{"formula": "WGdRa₂O₆", "sg": "Fm-3m", "xc": "r²SCAN+U", "remark": "the magnetic order is undecided", "highest magnetic moment on any atom [μB]": 6.82, "spontaneous magnetization [T]": 0.00, "energy change from FM to the most stable non-FM ordering [meV per magnetic atom]": -1}
{"formula": "Mn2WF7", "sg": "C2/m", "xc": "PBE with spin-orbit coupling in second variation", "magnetocrystalline anisotropy constant K (PBE) [MJ/m³]": 7.66, "MCA energy per magnetic site calculated with the PBE functional [meV]": 2.476, "m_orb of the most magnetic atom (PBE) [μB]": 0.008}
{"formula": "lithium scandium double tungstate", "sg": "P2", "xc": "r2SCAN", "calculated density [g/cc]": 6.68, "energy relative to the most stable decomposition products [meV per atom]": 7, "cohesive energy Ec [eV atom⁻¹]": 6.40}
{"formula": "sodium fluoborate", "sg": "Pmn2₁", "xc": "r2SCAN", "highest acoustic velocity v_max over all propagation directions [km s⁻¹]": 4.71, "minimum acoustic velocity v_min over all propagation directions [km s⁻¹]": 1.76}
{"formula": "TlOs2VO8", "sg": "C2", "xc": "r2SCAN", "highest magnetic moment on any atom [μB]": 0.90, "spontaneous magnetization [T]": 0.00, "energy change from FM to the most stable non-FM ordering [meV per magnetic atom]": -88.5}
{"formula": "Mn₂V₃", "sg": "P4/nmm", "xc": "r2SCAN", "net spin moment [Bohr magnetons per atom]": 0.00}
{"formula": "YRuO3", "sg": "Cmcm", "xc": "r2SCAN", "net spin moment [Bohr magnetons per atom]": 0.00}
{"formula": "AuK₂I", "sg": "Fm-3m", "xc": "r²SCAN+rVV10", "heat of formation [eV atom⁻¹]": -0.92}
{"formula": "CuNaK₂H₆", "sg": "I4/mmm", "xc": "r2SCAN", "heat of formation [eV atom⁻¹]": -0.10}
{"formula": "Li2SrCaP2", "sg": "P-3m1", "xc": "HSE06", "computed Eg^dir [eV]": 2.23}
{"formula": "V₂TaSi", "sg": "Cm", "xc": "r2SCAN", "heat of formation [eV atom⁻¹]": -0.40}
{"formula": "Zr2Co", "sg": "I4/mcm", "xc": "PBE", "calculated density [g/cc]": 7.25, "energy relative to the most stable decomposition products [meV per atom]": -10, "cohesive energy Ec [eV atom⁻¹]": 6.07, "DOS(EF) [per eV per atom]": 1.34}
{"formula": "Os₃Te₈", "sg": "R-3", "xc": "r2SCAN", "computed band gap [eV]": 0.00}
{"formula": "ordered Cs₀.₅Rb₀.₅Cl", "sg": "Pmma", "xc": "r²SCAN+rVV10", "average volume per atom [Å^3/atom]": 31.8}
{"formula": "BaMg(CO3)2", "sg": "R-3", "xc": "r2SCAN", "shear elastic modulus [GPa]": 35, "E [GPa]": 91}
{"formula": "Mn3Fe2B2", "sg": "Amm2", "xc": "r2SCAN", "average volume per atom [Å^3/atom]": 10.4}